{"compound": "GaAs(110) with 1 ML of OH on Ga and 1 ML of H on As (1 ML = one per top-layer atom of that element)", "system": "Si atom (in Cl5Si2; bonded to 3 Cl and Si) of the adsorbed product of the step O-H* + Si2Cl6 → O-Si(SiCl3)Cl2* + HCl (SiCl3 = trichlorosilyl), adsorbate coverage of 0.74 per nm²", "method": "r²SCAN+rVV10", "remark": "the surface is metastable, as it has a lower form; the product may have lower forms", "smallest bond length d(Si–Cl) [Å]": 2.04, "longest Si–Cl bond length [Å]": 2.06, "length of the Si–Si bond [Å]": 2.34, "z coordinate relative to the highest non-hydrogen atom of the slab without adsorbate [Å]": 2.9}
{"compound": "hydroxylated wurtzite ZnO(0001), with 5.6 bridging OH per nm²", "system": "Si atom (in Cl5Si2; bonded to 2 Cl and Si, and to O of the surface) of reacted Si2Cl6 (split into Cl5Si2 (on O) and Cl (on Zn)), coverage 0.92 per nm²", "method": "r²SCAN+rVV10", "remark": "the slab has an unscreened polarization field; other products may be lower", "smallest bond length d(Si–Cl) [Å]": 2.05, "longest Si–Cl bond length [Å]": 2.08, "length of the Si–Si bond [Å]": 2.34, "adsorbate–surface Si–O bond length [Å]": 1.57, "z coordinate relative to the highest non-hydrogen atom of the slab without adsorbate [Å]": 2.0}
{"compound": "clean anatase TiO₂(101)", "system": "Si atom (bonded to 3 Cl and Si; one of 2 alike) of intact adsorbed Si2Cl6, adsorbate coverage of 0.86 per nm²", "method": "r²SCAN+rVV10", "remark": "at best metastable, as a reacted form is lower", "smallest bond length d(Si–Cl) [Å]": 2.03, "longest Si–Cl bond length [Å]": 2.06, "length of the Si–Si bond [Å]": 2.37, "z coordinate relative to the highest non-hydrogen atom of the slab without adsorbate [Å]": 3.1}